[RPBE] pseudomorphic Ta on Ti(0001) (remark: the same calculation in r2SCAN+rVV10 missed its lab check on wetting; the slab's magnetism may be an artefact): formation energy per atom of monolayer 1 relative to the unstrained bulk metal (negative = wetting) = 0.36 eV, ΔEf (ML 2) per atom vs. unstrained bulk metal = 0.06 eV, ΔEf (ML 3) per atom vs. unstrained bulk metal = 0.10 eV, Δγ = (EML/sub − E_sub − N E_bulk)/A = 0.76 J/m^2, binding energy per atom of the first monolayer relative to free atoms (positive = bound) = 7.11 eV, burial energy per atom of the first monolayer, below the substrate's top layer = -0.18 eV
[RPBE] pseudomorphic Os on Ta(100) (remark: the same calculation in r2SCAN+rVV10 missed its lab check on wetting): formation energy per atom of monolayer 1 relative to the unstrained bulk metal (negative = wetting) = -0.37 eV, ΔEf (ML 2) per atom vs. unstrained bulk metal = 0.98 eV, ΔEf (ML 3) per atom vs. unstrained bulk metal = 0.91 eV, Δγ = (EML/sub − E_sub − N E_bulk)/A = -0.53 J/m^2, binding energy per atom of the first monolayer relative to free atoms (positive = bound) = 7.96 eV, burial energy per atom of the first monolayer, below the substrate's top layer = 0.05 eV
[RPBE] pseudomorphic Os on Au(111) (remark: the same calculation in r2SCAN+rVV10 missed its lab check on wetting): formation energy per atom of monolayer 1 relative to the unstrained bulk metal (negative = wetting) = 2.40 eV, ΔEf (ML 2) per atom vs. unstrained bulk metal = -0.29 eV, ΔEf (ML 3) per atom vs. unstrained bulk metal = 0.22 eV, Δγ = (EML/sub − E_sub − N E_bulk)/A = 5.04 J/m^2, binding energy per atom of the first monolayer relative to free atoms (positive = bound) = 5.19 eV, burial energy per atom of the first monolayer, below the substrate's top layer = -0.61 eV
[GGA-PBEsol] pseudomorphic Ta film on Zr(0001) (remark: the same calculation in r2SCAN+rVV10 missed its lab check on wetting; a layer relaxed to another structure in this method): formation energy per atom of monolayer 1 relative to the unstrained bulk metal (negative = wetting) = 1.01 eV, ΔEf (ML 2) per atom vs. unstrained bulk metal = 0.13 eV, ΔEf (ML 3) per atom vs. unstrained bulk metal = 0.31 eV, Δγ = (EML/sub − E_sub − N E_bulk)/A = 1.83 J/m^2, binding energy per atom of the first monolayer relative to free atoms (positive = bound) = 7.93 eV, burial energy per atom of the first monolayer, below the substrate's top layer = -0.55 eV
[r²SCAN+rVV10] pseudomorphic Au on Rh(110) (remark: this method missed its lab check on wetting; the slab's magnetism may be an artefact): formation energy per atom of monolayer 1 relative to the unstrained bulk metal (negative = wetting) = -0.54 eV, ΔEf (ML 2) per atom vs. unstrained bulk metal = -0.01 eV, ΔEf (ML 3) per atom vs. unstrained bulk metal = 0.03 eV, Δγ = (EML/sub − E_sub − N E_bulk)/A = -0.86 J/m^2, binding energy per atom of the first monolayer relative to free atoms (positive = bound) = 4.36 eV, burial energy per atom of the first monolayer, below the substrate's top layer = 1.06 eV
[r²SCAN+rVV10] pseudomorphic Pd on monolayer MoS2 (remark: this method missed its lab check on wetting; this method wrongly makes the bulk metal magnetic): formation energy per atom of monolayer 1 relative to the unstrained bulk metal (negative = wetting) = 1.29 eV, ΔEf (ML 2) per atom vs. unstrained bulk metal = 0.46 eV, ΔEf (ML 3) per atom vs. unstrained bulk metal = 0.22 eV, Δγ = (EML/sub − E_sub − N E_bulk)/A = 2.37 J/m^2
[rev-vdW-DF2] coherent Ru/MgO(100) film-substrate system, with Ru strained to the bare substrate (remark: the same calculation in r2SCAN+rVV10 missed its lab check on wetting): formation energy per atom of monolayer 1 relative to the unstrained bulk metal (negative = wetting) = 3.31 eV, ΔEf (ML 2) per atom vs. unstrained bulk metal = -0.59 eV, ΔEf (ML 3) per atom vs. unstrained bulk metal = 0.85 eV, Δγ = (EML/sub − E_sub − N E_bulk)/A = 6.02 J/m^2, binding energy per atom of the first monolayer relative to free atoms (positive = bound) = 3.85 eV
[r²SCAN+rVV10] pseudomorphic Ir film on Cu(110) (remark: this method missed its lab check on wetting): formation energy per atom of monolayer 1 relative to the unstrained bulk metal (negative = wetting) = 1.09 eV, ΔEf (ML 2) per atom vs. unstrained bulk metal = 0.11 eV, ΔEf (ML 3) per atom vs. unstrained bulk metal = 0.54 eV, Δγ = (EML/sub − E_sub − N E_bulk)/A = 1.95 J/m^2, binding energy per atom of the first monolayer relative to free atoms (positive = bound) = 6.49 eV, burial energy per atom of the first monolayer, below the substrate's top layer = -0.65 eV
[RPBE] pseudomorphic rhodium on the bare (0001) surface of θ-phase TaN terminated by tantalum (remark: the same calculation in r2SCAN+rVV10 missed its lab check on wetting): formation energy per atom of monolayer 1 relative to the unstrained bulk metal (negative = wetting) = -1.23 eV, ΔEf (ML 2) per atom vs. unstrained bulk metal = 0.63 eV, ΔEf (ML 3) per atom vs. unstrained bulk metal = 0.19 eV, Δγ = (EML/sub − E_sub − N E_bulk)/A = -2.66 J/m^2, binding energy per atom of the first monolayer relative to free atoms (positive = bound) = 6.22 eV
[rev-vdW-DF2] pseudomorphic Re film on Al(110) (remark: the same calculation in r2SCAN+rVV10 missed its lab check on wetting): formation energy per atom of monolayer 1 relative to the unstrained bulk metal (negative = wetting) = 1.29 eV, ΔEf (ML 2) per atom vs. unstrained bulk metal = 0.39 eV, ΔEf (ML 3) per atom vs. unstrained bulk metal = -0.18 eV, Δγ = (EML/sub − E_sub − N E_bulk)/A = 1.79 J/m^2, binding energy per atom of the first monolayer relative to free atoms (positive = bound) = 6.79 eV, burial energy per atom of the first monolayer, below the substrate's top layer = -1.25 eV
[r²SCAN+rVV10] pseudomorphic Os film on Ir(100) (remark: this method missed its lab check on wetting): formation energy per atom of monolayer 1 relative to the unstrained bulk metal (negative = wetting) = 0.58 eV, ΔEf (ML 2) per atom vs. unstrained bulk metal = 0.02 eV, ΔEf (ML 3) per atom vs. unstrained bulk metal = 0.18 eV, Δγ = (EML/sub − E_sub − N E_bulk)/A = 1.27 J/m^2, binding energy per atom of the first monolayer relative to free atoms (positive = bound) = 7.98 eV, burial energy per atom of the first monolayer, below the substrate's top layer = -0.66 eV
[GGA-PBEsol] pseudomorphic Fe film on Ag(110) (remark: the same calculation in r2SCAN+rVV10 missed its lab check on wetting): formation energy per atom of monolayer 1 relative to the unstrained bulk metal (negative = wetting) = 1.68 eV, Δγ = (EML/sub − E_sub − N E_bulk)/A = 2.32 J/m^2, binding energy per atom of the first monolayer relative to free atoms (positive = bound) = 3.97 eV, burial energy per atom of the first monolayer, below the substrate's top layer = -0.28 eV
[r²SCAN+rVV10] pseudomorphic Nb film on Pd(111) (remark: this method missed its lab check on wetting; the slab's magnetism may be an artefact): formation energy per atom of monolayer 1 relative to the unstrained bulk metal (negative = wetting) = 0.20 eV, ΔEf (ML 2) per atom vs. unstrained bulk metal = 0.11 eV, ΔEf (ML 3) per atom vs. unstrained bulk metal = 0.30 eV, Δγ = (EML/sub − E_sub − N E_bulk)/A = 0.48 J/m^2, binding energy per atom of the first monolayer relative to free atoms (positive = bound) = 6.56 eV, burial energy per atom of the first monolayer, below the substrate's top layer = -0.99 eV
[r²SCAN+rVV10] pseudomorphic Os film on Al(100) (remark: this method missed its lab check on wetting): formation energy per atom of monolayer 1 relative to the unstrained bulk metal (negative = wetting) = 1.38 eV, ΔEf (ML 2) per atom vs. unstrained bulk metal = -0.11 eV, ΔEf (ML 3) per atom vs. unstrained bulk metal = 0.56 eV, Δγ = (EML/sub − E_sub − N E_bulk)/A = 2.77 J/m^2, binding energy per atom of the first monolayer relative to free atoms (positive = bound) = 7.18 eV, burial energy per atom of the first monolayer, below the substrate's top layer = -1.88 eV
[GGA-PBEsol] pseudomorphic W on Ag(100) (remark: the same calculation in r2SCAN+rVV10 missed its lab check on wetting): formation energy per atom of monolayer 1 relative to the unstrained bulk metal (negative = wetting) = 2.60 eV, ΔEf (ML 2) per atom vs. unstrained bulk metal = 0.13 eV, ΔEf (ML 3) per atom vs. unstrained bulk metal = 0.59 eV, Δγ = (EML/sub − E_sub − N E_bulk)/A = 5.08 J/m^2, binding energy per atom of the first monolayer relative to free atoms (positive = bound) = 6.54 eV, burial energy per atom of the first monolayer, below the substrate's top layer = -0.89 eV
[rev-vdW-DF2] pseudomorphic Al on bare ZrN(100) (remark: the same calculation in r2SCAN+rVV10 missed its lab check on wetting): formation energy per atom of monolayer 1 relative to the unstrained bulk metal (negative = wetting) = -0.03 eV, ΔEf (ML 2) per atom vs. unstrained bulk metal = 0.13 eV, ΔEf (ML 3) per atom vs. unstrained bulk metal = 0.19 eV, Δγ = (EML/sub − E_sub − N E_bulk)/A = -0.04 J/m^2, binding energy per atom of the first monolayer relative to free atoms (positive = bound) = 3.38 eV